| compound | space group | case | method | energy of substitution [eV] |
|---|---|---|---|---|
| monoclinic Au7Al5 | C2/m | Si-for-Al substitution (12-fold site), 1 in every 15 substituted | PET-OMat-S (machine-learned potential) | 0.95 |